In3S5Tl [C2/m], (001) facet, terminated by half a layer of In over S, from the bulk band edges | HSE | E_vac − E_VBM: 6.18 eV
Gd2OSe2 [Pnma], (001) surface, ending in Se over Gd, Gd, O, Se and Se, from the bulk band edges | r²SCAN | E_vac − E_VBM: 6.13 eV
InGa3O6 [P-1], (010) surface, ending in O over InGaO3, from the bulk band edges | r²SCAN | E_vac − E_VBM: 6.94 eV
Br6CdRb4 [R-3c], (01-12) facet, terminated by Br over 2 Rb, from the bulk band edges | HSE | E_vac − E_VBM: 7.27 eV
cobalt chromate (CoCrO4) [Cmcm], (112) facet, terminated by O over O, from the bulk band edges | HSE | E_vac − E_VBM: 8.14 eV
Ba2VN3 [Cmce], (001) surface, ending in N over Ba, from the bulk band edges | HSE | E_vac − E_VBM: 3.94 eV
BiSbTe3 [P2/m], (001) surface, ending in 2 Te over BiSb, from the bulk band edges | r2SCAN+rVV10 | E_vac − E_VBM: 4.89 eV
Li2GeO3 [Cmc21], (110) surface, ending in LiO over LiGeO, from the bulk band edges | HSE | E_vac − E_VBM: 7.59 eV
platinum diarsenide (PtAs2) [Pa-3], (100) facet, terminated by As over Pt, from the bulk band edges | HSE | E_vac − E_VBM: 5.51 eV
BiS6Sc3 [P21/m], (10-1) facet, terminated by S over Sc, from the bulk band edges | r²SCAN | E_vac − E_VBM: 5.99 eV
tellurium trioxide (TeO3) [C2/m], (001) facet, terminated by 3 O over 2 Te, from the bulk band edges | r2SCAN+rVV10 | E_vac − E_VBM: 9.50 eV
FeK2NaO3 [Cmme], (001) facet, terminated by half a layer of Na over K, from the bulk band edges | r2SCAN+U | E_vac − E_VBM: 2.60 eV
copper tantalum telluride (Cu3TaTe4) [P-43m], (111) facet, terminated by 3 Cu over 3 Te, from the bulk band edges | HSE | E_vac − E_VBM: 6.04 eV
CuLaSe3Sr [Cmcm], (001) facet, terminated by half a layer of SrCuSe over Se, from the bulk band edges | HSE | E_vac − E_VBM: 5.61 eV
Bi2CaO6Pd [R3], (10-14) facet, terminated by O over O, O and 2 Bi, from the bulk band edges | r²SCAN | E_vac − E_VBM: 5.97 eV
GaLa3MnS7 [P63], (11-20) facet, terminated by La over LaS2, from the bulk band edges | r²SCAN | E_vac − E_VBM: 4.00 eV